Calculated properties

Compound, Symmetry, Case, Functional, Remark, Result
Zr2NbSi2, P4/mbm, -, SG4, -, density of states within about 0.2 eV of the Fermi level 0.413 states/eV per atom
orthorhombic AlGaSe3, Pmm2, -, PBEsol, -, hole mass (harmonic mean over directions) 0.673 m_e
triclinic C12H4I4O2S4, P-1, at 4 GPa, rVV10, -, lowest optical phonon at the zone centre (negative if imaginary) 50.12 cm⁻¹
MoIrAu, P21/m, -, PBEsol, -, bulk modulus 283 GPa
BaSrHf2O6, P4/mmm, -, PBEsol+U, -, calculated band gap 3.53 eV
orthorhombic WNi3, Pmmn, -, EAM (force field), doubtful: it relaxed to a cell whose proportions differ from the given one's by over 8%, bulk modulus 188 GPa
NiGaF6, R-3, spins ferromagnetic, LDA, -, density of states within about 0.4 eV of the Fermi level 0.414 states/eV per atom; spin polarisation near the Fermi level 58.27 %; largest spin moment on one atom 0.749 μB
Nb3VS10, Pm, -, r2SCAN, -, mean distance from the S site to its first shell of neighbours 2.354 Å
orthorhombic Ba2RuPdZn, Imm2, -, MACE-MPA-0 (machine-learned potential), -, formation energy -0.13 eV per atom
orthorhombic Y2ScAlN4, Cmmm, -, r2SCAN, -, hole mass (harmonic mean over directions) 0.365 m_e; shear modulus (Hill average) 119.1 GPa; Young's modulus (Hill average) 292.3 GPa; Poisson's ratio (Hill average) 0.227; longitudinal speed of sound in a polycrystal 8.200 km/s
MnBiO4, I41/amd, spins up-up-down-down, LDA, -, magnetic moment 0.00 μB per atom
tetragonal Nd2Ni4AlSi3, P-4m2, -, PET-OMat-S (machine-learned potential), -, bulk modulus 124 GPa